When N on O's site in Bi4Ti3O12 (space group Pc) (site 2a at 0.36 0.48 1.0) is calculated with r2SCAN with HSE06 band edges, the no. of unpaired electrons for defect charge +3 is 0.00, the no. of unpaired electrons for defect charge +2 is 1, the no. of unpaired electrons for defect charge +1 is 0.00 and the no. of unpaired electrons for defect charge -1 is 0.00.
We ran r2SCAN with HSE06 band edges on O-site S in ferroelectric orthorhombic HfO₂ (site 4a at 0.13 0.43 0.36) (remark: further charges may be stable) and found that its (4+/2+) charge transition level above the VBM is 1.09 eV, its (4+/2+) charge transition level below the CBM is 4.99 eV, its (2+/0) charge transition level above the VBM is 1.83 eV and its (2+/0) charge transition level below the CBM is 4.25 eV.
When the (110) surface of CaCr₂Al₂₀ (space group Fd3̄m, cubic) (terminated by 2 Al, with 2 Al (out of 5 Al) and CaCrAl₅ beneath) is calculated with r2SCAN, the electron work function is 4.10 eV.
When the (110) surface of AgGeTaO₅ (space group C2/c, monoclinic) (O-terminated, with AgGe beneath) is calculated with r2SCAN, the surface energy σ is 0.93 J/m^2.
When the (010) surface of Y2MgHfO6 (space group P21/c) (ending in 2 O over YO, from the bulk band edges) is calculated with r2SCAN, the electron affinity is 1.28 eV.
When a H interstitial defect in Sr₂GaNbO₆ (space group I4/m, tetragonal) is calculated with r2SCAN with HSE06 band edges, the (+/-) charge transition level above the VBM is 3.87 eV and the (+/-) charge transition level below the CBM is 1.09 eV.
We ran r2SCAN on the (311) surface of TaV4W (space group F-43m) (ending in Ta over 3 V and, on the other side, ending in V over W) and found that its mean surface energy γ is 3.27 J/m^2 and its average tensile surface stress (τ_11 + τ_22)/2 is 3.7 N/m.
When a dilute solid solution of selenium in MnFeGe (space group P3̄m1, trigonal) is calculated with r2SCAN (remark: it replaces Ge; with a chemical potential of -0.2 eV for the replaced atom), the dissolution energy from the elemental solute is 0.40 eV.
We ran r2SCAN with HSE06 band edges on Sr-site Ce in orthorhombic perovskite SrHfO₃ (space group Pnma, orthorhombic) (remark: further charges may be stable) and found that its FWHM at 300 K of the luminescence from electron capture by a centre of charge +2 is 0.59 eV.
We ran r2SCAN with HSE06 band edges on interstitial O in K2TiO3 (space group Cmcm) (remark: further charges may be stable) and found that its zero-phonon line for hole capture in charge state -1 is 2.98 eV and its reorganisation energy λ for hole capture by a centre of charge -1 is 2.45 eV.
We ran r2SCAN on a random alloy of La0.75Gd1.25O3 (space group P-3m1) and found that its heat of formation is -3.67 eV/atom.
We ran r2SCAN on a random mixed crystal of Cu₂Hg₀.₅Co₀.₅SnS₄ (space group I4̄2m, tetragonal) and found that its mean absolute spin magnetic moment within Co atomic spheres is 2.27 μB.
When a H interstitial defect in Sr₅Ge₂N₆ (space group C2/c, monoclinic) (in equilibrium with the phases into which the crystal would decompose) is calculated with r2SCAN with HSE06 band edges, the defect formation energy E^f for a mid-gap Fermi level is 0.43 eV.
We ran r2SCAN+rVV10 on the (001) surface of AuSbTe (space group C2/c) (ending in Sb over Au, from the bulk band edges) and found that its electron affinity is 4.74 eV.
When O-site F in Sn₂O₃ (space group R3̄, rhombohedral) is calculated with HSE06 (remark: further charges may be stable), the (+/-) charge transition level above the VBM is 1.86 eV and the (+/-) charge transition level below the CBM is 1.35 eV.
When Cd-site In in Cd₂B₂O₅ (space group P1̄, triclinic) (site 2i at 0.25 0.78 0.63, in the growth that favours it most) is calculated with r2SCAN with HSE06 band edges, the defect formation energy E^f for a mid-gap Fermi level is -0.44 eV.